{"compound": "clean (110) surface of molybdenum", "system": "N atom (bonded to H and 2 C, and to Mo of the surface) of intact adsorbed HNEtMe, 0.89 nm⁻² coverage", "method": "r2SCAN+rVV10", "N-H bond distance [Å]": 1.02, "shortest N–C bond length [Å]": 1.47, "d_max(N–C) [Å]": 1.49, "nitrogen–molybdenum bond distance to the surface [Å]": 2.34, "height h above the top non-H atom of the adsorbate-free slab [Å]": 2.5}